| compound | symmetry | theory | calculated VBM–CBM gap [eV] |
|---|---|---|---|
| tetragonal AlNi$_{15}$Mn$_{4}$ | #123 | r2SCAN meta-GGA | 0.00 |
| trigonal CrIn$_{2}$Te$_{4}$ | #164 | HSE06 hybrid DFT | 0.00 |